1. Sn₇Fe₂La₃ (space group No. 65): WC theoretical VBM–CBM gap 0.00 eV